Calculated properties

According to LAK on r²SCAN geometries, a Ga atom (bonded to 4 O at 1.80 to 1.90 Å) in amorphous Ga-Zn mixed oxide with a molar Ga-to-Zn ratio of 5:1 (defect-free, quenched sample 4) (remark: such values missed their lab check; a learned potential made the glass) has a quadrupole coupling C_Q of ⁷¹Ga of -30.8 MHz.
According to PBE0-D3(BJ) on r²SCAN+rVV10 geometries, the reaction Si-O + CH3OH → Si-OCH3 + H-O of one molecule with one Si-O bond in organosilicate glass (SiCOH) with one methyl group to three Si (modelled as Si30C10O55H30) (at one 1.63 Å bond picked for a low transition state, with the attacked Si bonded to 4 O, and the leaving O to 2 Si at an angle of 126° to the bond) (remark: barely checked against measurements; the glass is a bond-switching model; probably about 0.2 eV too low, to judge by coupled cluster on molecules) has a transition-state energy (relative to the free gas and the empty glass) of 0.33 eV and an activation barrier (from the molecule's lowest state beside the bond) of 0.91 eV.
According to r²SCAN, an O atom (bonded to 4 In; 2.88 Å from the defect) at an O vacancy (charge 0; the missing O was bonded to 4 In; nearest metals In at 1.7 Å, In at 2.2 Å, In at 2.3 Å, In at 2.6 Å and In at 3.8 Å) in amorphous In2O3 (a-In2O3) (remark: such values missed their lab check; a learned potential made the glass; it may ionize in a larger cell; includes a lasting rearrangement of the glass) has a quadrupole coupling C_Q of ¹⁷O of 2.12 MHz and a field-gradient asymmetry η of 0.84.
According to r²SCAN on r²SCAN+rVV10 geometries, a surface N atom (bonded to 5 Ta, and to W of the adsorbate; 0.5 Å below the adsorbate-free surface's top heavy atom) beside intact adsorbed WF6 on TaN(100) (cubic, clean, distorted) (coverage 0.65 per nm²) (remark: the thin slab distorts; the surface is metastable, as it has a lower form; a lower magnetic state wasn't used; a bond of the surface opens) has a Bader charge of N (ground state) of -1.68 e and a Bader charge of N (with the core hole, counting its charge) of -1.41 e.
At the PBEsol level, Ti-substituted Hf0.25Zr0.75O2 (monoclinic, P21/c) with a Ti cation fraction of 6.25% (stress-free, one quasi-random Zr23Hf7Ti2O64 cell) (remark: not checked against measurements) shows a mean optical permittivity of 5.35.
According to HSE06, interstitial F near the interface of amorphous Al2O3 on amorphous InGaZn4O7 (3.7 Å into the amorphous Al2O3 from interface 1, bonded to 1 Al at charge +1, bonded to 2 Al at charge -1) (remark: one site in one model; the defect moves or rebonds away from this site; its depth differs with its charge) has a net spin moment (charge state +1) of 0.00 μB, a length of the F atom's shortest bond, to Al (charge state +1) of 1.848 Å and an intrinsic atomic orbital (IAO) charge of the F atom (charge state +1) of -0.51 e.
According to r²SCAN+rVV10//rev-vdW-DF2, isomerization of the cyclic adsorbate cyclo[CCCHCH2CHCCHCH]* to ring-opened CCHCH2CHCCHCHC* on Pt(111) (remark: the same calculation in rev-vdW-DF2 missed its lab check) has an activation barrier from the adsorbed reactant of 1.03 eV.
According to PBEsol, the band of the O-H stretch of OH bonded to Ga and In (2 modes per cell) at the reacting site before the step O-H* + AlMe3 → O-AlMe2* + CH4 on a-InGaZnO4 with 6.9 surface OH sites per nm² (1.2 nm² cell) (remark: one small patch, and a learned potential made the glass) has a mean length of the stretching bonds of 0.974 Å.
At the HSE06 on r²SCAN+rVV10 geometries level, Sr-substituted polar orthorhombic Hf0.5Zr0.5O2 with Sr on 3.12% of cation sites and 1.56% of the O sites vacant to compensate it ((111) film at -1% biaxial strain, one quasi-random Zr16Hf15SrO63 cell) (remark: not checked against measurements) shows a calculated band gap (counting any defect levels) of 5.2 eV.
At the transition-state theory on r²SCAN+rVV10 level, a single In adatom on W(110) (remark: this method missed its lab check on barriers) shows a rate per path of hopping in the easiest direction (25 °C) of 2e+07 s⁻¹, a rate per path of hopping in the easiest direction (100 °C) of 2.1e+08 s⁻¹, a rate per path of hopping in the easiest direction (250 °C) of 3e+09 s⁻¹ and a rate per path of hopping in the easiest direction (400 °C) of 1.3e+10 s⁻¹.
According to rev-vdW-DF2, (CH3)3CNH2 adsorbed on Ru(0001) precovered with 1.3 cod per nm² (1.59 nm² cell, cod: 1,5-cyclooctadiene) (remark: this method missed its lab check on clean surfaces) has an adsorption energy (negative if bound) of -1.23 eV.
According to r²SCAN+rVV10, the removal of one surface atom as CCl2(g) on initially bare diamond(100), with symmetric dimers (2×1), after adsorbing 4.0 HCl per nm² (1.01 nm² cell) (remark: not checked against measurements; an upper bound; r2SCAN+rVV10's magnetism here may be an artefact) has a removal energy (at the easiest site found, with any ligands taken from the surface) of 9.37 eV.
At the r²SCAN level, N trapped at a vacancy of C in V2AlC (space group P63/mmc) (N next to 6 V) shows a vibrational energy ħω of N in the fixed host (lowest of three modes) of 68 meV, a vibrational energy ħω of N in the fixed host (middle of three modes) of 74 meV and a vibrational energy ħω of N in the fixed host (highest of three modes) of 74 meV.
At the LAK with a full core hole on r²SCAN geometries level, an O atom (neighbours Zn at 1.94 Å (which has 3 O), Zn at 1.97 Å (3 O), Zn at 2.01 Å (4 O), Zn at 2.06 Å (4 O); 3.24 Å from the defect) at an O vacancy (charge 0; the missing O was bonded to 2 In and 2 Zn; nearest metals In at 1.3 Å, Zn at 2.1 Å, In at 2.4 Å, Zn at 3.1 Å and Zn at 3.1 Å) in amorphous In-Ga-Zn oxide (In:Ga:Zn = 2:1:3) (1 eV broadening, energy scale calibrated to ZnO's measured peak) (remark: such values missed their lab check; a learned potential made the glass) shows an onset of the O K-edge absorption (where the cross-section reaches 0.25 Mb) of 531.83 eV, a centroid of the O K-edge absorption (over 528 to 548 eV) of 538.28 eV, a peak energy of the O K-edge absorption (1st of 4 peaks) of 533.1 eV, a peak energy of the O K-edge absorption (2nd of 4 peaks) of 535.1 eV, a peak energy of the O K-edge absorption (3rd of 4 peaks) of 537.0 eV and a peak energy of the O K-edge absorption (4th of 4 peaks) of 541.9 eV.
At the BEEF-vdW on rev-vdW-DF2 geometries level, an ordered monolayer of the carboxylic acid C7H6O2 (R-COOH → RCOO* + ½ H2, R = phenyl) on bare Rh(111) (4.02 molecules per nm², 2 per cell) (remark: not checked against measurements) shows a reaction energy per molecule (from the uncoated surface and the gas, negative if favourable) of -0.90 eV and a work function of the uncoated surface of 5.36 eV.
According to RPBE on r²SCAN geometries, Ge-for-Ni substitution in amorphous Ni55W45 (mean over sites) (remark: the same calculation in r2SCAN missed its lab check; a learned potential made the glass; only 2 sites gave a value; sites were chosen for an easy hop of the host's atom) has an activation energy of the vacancy hop relative to Ni's own (barrier difference less binding) of -0.26 eV.
According to ωB97M(2) with measured sublimation enthalpies and rev-vdW-DF2's formation energy of the solid, the net deposition reaction 5 Ti(C6H6)2(gas) + 3 SiH4(gas) = Ti5Si3(solid) + 10 C6H6(gas) + 6 H2(gas) (remark: the same calculation in ωB97M-V missed its lab check) has a reaction enthalpy at 298 K of -6.86 eV.
According to HSE06, an O vacancy in the interface region of SiO2 on relaxed Si0.25Ge0.75(001) (1.4 Å into the amorphous SiO2 from interface 1, total charge 0, reaction: Si-Si + H2 → Si-H + H-Si) (remark: one path at one site in one model; the products have a lower arrangement; not checked against measurements) has a reverse barrier of 1.83 eV.
According to r²SCAN on HSE06 geometries, Cu at an interstitial site paired with a substitutional Sn impurity at the Si site in α-quartz SiO2 (charge +2, spin 1/2, about C1 symmetry, nucleus: Si with 4 O at 1.57 to 1.68 Å, 2.75 Å from the atom with the most spin) has a net spin on the atom (in its Voronoi cell) of -0.001 electrons.
At the ωB97M-V/SMD//B3LYP-D4 level, the aqueous cleavage of the Si-Si bond of SiH(OSiH3)(SiH3)-SiH3 (a cluster model of silicon's native oxide) by water (helped by NH3) (3 further explicit waters, etchant at 1 mol/L, associative path) (remark: this method missed its lab check) shows a Gibbs energy of the reactant complex relative to the separated reactants (25 °C) of 34.3 kJ/mol, a Gibbs energy of the first transition state relative to the separated reactants (Si-O forms and H transfer, 25 °C) of 44.3 kJ/mol, a Gibbs energy of the first intermediate relative to the separated reactants (adduct, 25 °C) of 40.7 kJ/mol, a Gibbs energy of the second transition state relative to the separated reactants (Si-Si breaks, 25 °C) of 51.9 kJ/mol, a Gibbs energy of the second intermediate relative to the separated reactants (with the bond broken and a new group on the center, 25 °C) of 39.6 kJ/mol and a Gibbs energy of the third transition state relative to the separated reactants (H transfer, 25 °C) of 42.9 kJ/mol.
According to transition-state theory on RPBE with PBEsol's prefactor, one Bi adatom at the triangular-microfaceted B step of the Ti(0001) surface (remark: the same calculation in r2SCAN+rVV10 missed its lab check on barriers; only a scale, as the barrier is under 3 kT) has a rate per path of hopping on the terrace (25 °C) of 4.3e+11 s⁻¹, a rate per path of hopping on the terrace (100 °C) of 5e+11 s⁻¹, a rate per path of hopping on the terrace (250 °C) of 6.1e+11 s⁻¹ and a rate per path of hopping on the terrace (400 °C) of 6.8e+11 s⁻¹.
According to r²SCAN+rVV10, P42/nmc tetragonal HfO2, Ho on 6.25% of cation sites, compensating O vacancies on 1.56% of O sites (stress-free, one quasi-random Hf30Ho2O63 cell) (remark: not checked against measurements) has a shortest edge of the pseudocubic cell of 5.065 Å, a middle edge of the pseudocubic cell of 5.073 Å and a longest edge of the pseudocubic cell of 5.152 Å.
According to r²SCAN+rVV10 with PBEsol's Born charges and ε∞, rutile TiO2 with 1 Sr for Ti and 2 Ta for Ti in 16 formula units (lowest arrangement found, stress-free, space group P1, the ideal rutile cell's axes a ≤ b, single domain at 0 K and fixed strain) (remark: this method missed its lab check; the rutile cell can't hold a distortion that may lower it; the field probably drives it into or near another form; the cell is polar, so this may be a frozen ferroelectric's response; undoped rutile TiO2 comes out much too soft) has a permittivity between fields of ±1 MV/cm (along c) of 281, a polarization induced by 1 MV/cm (along c, in the stiffer sense) of 15.26 μC/cm², an energy density stored at 1 MV/cm (along c, in the stiffer sense) of 7.52 J/cm³, a polarization induced by 1 MV/cm (along c, in the softer sense) of 34.24 μC/cm² and an energy density stored at 1 MV/cm (along c, in the softer sense) of 22.78 J/cm³.
At the RPBE//rev-vdW-DF2 level, H atom transfer from adsorbed CH3NH to the Al-terminated NiAl(100) surface, leaving CH3N* shows an activation barrier from the adsorbed reactant of 1.23 eV.
According to rev-vdW-DF2, SiCl2N(CH3)2* on ScSi(010) (Sc/Si termination, cell with c < a < b) (remark: this method missed its lab check; some starts fell apart, so it may be short-lived) has a formation energy (against CH4(g), NH3(g), SiH4(g), HCl(g) and H2(g)) of -2.53 eV.
According to HSE06, nitrogen on the silicon site near the Si4O5N2/silicon(001) interface (7.3 Å into the Si from interface 1) (remark: one site in one model; shallow levels aren't counted) has a stable charge with the Fermi level at the VBM of Si of 1 e and a stable charge with the Fermi level at the CBM of Si of -1 e.
At the r²SCAN level, an O atom (bonded to 3 Ga; 3.05 Å from the defect) at an O vacancy with one H 4.3 Å away (charge +1; as H on metal; the missing O was bonded to 1 In and 2 Ga; the metals nearest to the vacant site are Ga at 1.9 Å, In at 2.0 Å, Ga at 2.3 Å, In at 2.9 Å and Ga at 3.5 Å) in amorphous In-Ga oxide (In:Ga = 1:2) (remark: not checked against measurements; a learned potential made the glass; without the cell's charged background, about 0.2 eV higher per unit of positive charge; with the core hole its sign may differ) shows an initial-state O 1s binding-energy shift (relative to its element's mean in the defect-free film) of 0.55 eV and an initial-state O 1s binding-energy shift (relative to the same atom without the defect) of 0.31 eV.
According to r²SCAN, MgF2 (space group P4_2/mnm, no. 136) (rutile-type structure, in tension along [001], other stresses relaxed) (remark: past the first instability in r2SCAN) has a shortest Mg-F distance (among the unstrained crystal's neighbours, at the highest stress) of 1.87 Å and a longest Mg-F distance (among the unstrained crystal's neighbours, at the highest stress) of 2.34 Å.
According to r²SCAN, Ge on Y's site next to Zr on Y's site in cubic Y2O3 (space group Ia-3) (charge -2, on the Y site with 6 O at 2.25 to 2.33 Å and the Y site with 6 O at 2.28 Å) (remark: such values missed their lab check) has an initial-state O 1s binding-energy shift from the perfect crystal (one atom 1.5 Å from the defect's centre) of -0.75 eV, an initial-state O 1s binding-energy shift from the perfect crystal (one atom 1.9 Å from the defect's centre) of -0.57 eV, an initial-state O 1s binding-energy shift from the perfect crystal (mean over 3 atoms 2.9 Å from the defect's centre) of -0.18 eV, an initial-state O 1s binding-energy shift from the perfect crystal (one atom 3.4 Å from the defect's centre) of -1.02 eV, an initial-state O 1s binding-energy shift from the perfect crystal (one atom 3.8 Å from the defect's centre, the lower in value of 2 sorts there) of -0.35 eV and an initial-state O 1s binding-energy shift from the perfect crystal (one atom 3.8 Å from the defect's centre, the higher in value of 2 sorts there) of -0.27 eV.
According to HSE06, O interstitial (O_i) near the interface, m-HfO2(001) on a-SiO2 (5.2 Å into the amorphous SiO2 from interface 2, bonded to 1 O + 2 Si at charge +1, bonded to 2 Si at charge -2) (remark: one site in one model; the defect moves or rebonds away from this site; not converged with the cell's size; this method missed its lab check) has a transition level above valence band of monoclinic HfO2 (0/-2) of 2.42 eV, a transition level below conduction band of monoclinic HfO2 (0/-2) of 3.26 eV, a transition level above valence band of amorphous SiO2 (0/-2) of 3.02 eV and a transition level below conduction band of amorphous SiO2 (0/-2) of 4.45 eV.
At the BEEF-vdW on rev-vdW-DF2 geometries level, an ordered monolayer of the amine C12H27N (R-NH2 → RNH2*, R = dodecyl) on bare TiC(100) (5.36 molecules per nm², 1 per cell) (remark: this kind of calculation missed its lab check; such changes were mostly too negative) shows a change in work function on coating of -2.54 eV.
At the r²SCAN+rVV10 on rev-vdW-DF2 geometries level, an ordered monolayer of the phosphonic acid C12H27O3P (R-PO(OH)2 → RPO3H* + H*, R = dodecyl, H* on a surface anion) on unmodified MgO (100) surface (3.25 molecules per nm², 2 per cell) (remark: this kind of calculation missed its lab check; such changes were mostly too negative) shows a change in work function on coating (the step in the vacuum level, with no band bending) of 1.14 eV.